First-principles data

Task: estimate the r2SCAN+rVV10 result for aniline adsorbed on fluorinated MgO(111), with 13.1 bridging F per nm² (molecular adsorption, coverage 1.09 nm⁻²).
Answer: deformation energy of the surface 0.02 eV, distortion energy of the adsorbate, E_dist,ads 0.00 eV, interaction energy of adsorbate and substrate frozen in their adsorbed geometries -0.52 eV and non-local van der Waals contribution to the adsorption energy -0.34 eV

Task: estimate the r2SCAN+rVV10 result for RuCp2 adsorbed on Ge(110), with one H on each top Ge atom (molecular adsorption, coverage 0.74 nm⁻²).
Answer: deformation energy of the surface 0.00 eV, distortion energy of the adsorbate, E_dist,ads 0.00 eV, interaction energy of adsorbate and substrate frozen in their adsorbed geometries -0.40 eV and non-local van der Waals contribution to the adsorption energy -0.32 eV

Q: What does r2SCAN+rVV10 give for SiMe3(NMe2) adsorbed on hydroxylated monoclinic ZrO2(-111), with 2.3 terminal OH, 2.3 bridging OH and 2.3 H2O per nm² (molecular adsorption, coverage 0.75 nm⁻²)?
A: The deformation energy of the surface is 0.34 eV, the distortion energy of the adsorbate, E_dist,ads is 0.07 eV, the interaction energy of adsorbate and substrate frozen in their adsorbed geometries is -1.26 eV and the non-local van der Waals contribution to the adsorption energy is -0.51 eV.

Q: What does r2SCAN+rVV10 give for EtOH adsorbed on GaN(10-10), with one OH on each top Ga and one H on each top N (molecular adsorption, coverage 1.01 nm⁻²)?
A: The deformation energy of the surface is 0.29 eV, the distortion energy of the adsorbate, E_dist,ads is 0.06 eV, the interaction energy of adsorbate and substrate frozen in their adsorbed geometries is -1.16 eV and the non-local van der Waals contribution to the adsorption energy is -0.23 eV.

Task: estimate the r2SCAN+rVV10 result for AlMe2(OiPr) adsorbed on fluorinated anatase TiO2(101), with 5.2 terminal F and 5.2 bridging F per nm² (molecular adsorption, coverage 0.86 nm⁻²).
Answer: deformation energy of the surface 1.92 eV, distortion energy of the adsorbate, E_dist,ads 0.80 eV, interaction energy of adsorbate and substrate frozen in their adsorbed geometries -4.40 eV and non-local van der Waals contribution to the adsorption energy -0.49 eV

Q: What does r2SCAN+rVV10 give for OH on the (101) surface of α-cristobalite SiO2 carrying 4.9 OCH3 groups per nm² (molecular adsorption, coverage 0.61 nm⁻²) (remark: at best metastable, as a reacted form is lower in r2SCAN+rVV10)?
A: The deformation energy of the surface is 1.54 eV, the distortion energy of the adsorbate, E_dist,ads is 0.00 eV, the interaction energy of adsorbate and substrate frozen in their adsorbed geometries is -1.85 eV, the non-local van der Waals contribution to the adsorption energy is -0.13 eV, the adsorption-induced change in zero-point energy is 0.15 eV and the harmonic wavenumber of the highest-frequency adsorbate mode is 3764 1/cm.

Q: What does r2SCAN+rVV10 give for SiHMe3 adsorbed on bare wurtzite ZnO(10-10) (coverage 0.75 per nm², intact) (remark: at best metastable, as a reacted form is lower in r2SCAN+rVV10)?
A: The deformation energy of the surface is 0.10 eV, the distortion energy of the adsorbate, E_dist,ads is 0.07 eV, the interaction energy of adsorbate and substrate frozen in their adsorbed geometries is -1.12 eV and the non-local van der Waals contribution to the adsorption energy is -0.32 eV.